Within HSE06, the (100) surface of CoGe (Pnma, no. 62) (8.0 Å thick film) (remark: doubtful) is found to have a vacuum work function of 4.80 eV. Within PBEsol, Y3Pd2Al7 (R-3m) is found to have an average DOS within approximately ±0.4 eV of the Fermi level of 0.491 states/eV per atom, a G$_{VRH}$ of 64.04 GPa, a Young's modulus (Voigt–Reuss–Hill average) of 158.1 GPa, an elastic tensor component C$_{11}$ of 177.4 GPa, an elastic tensor component C$_{12}$ of 51.21 GPa and an elastic tensor component C$_{13}$ of 59.64 GPa.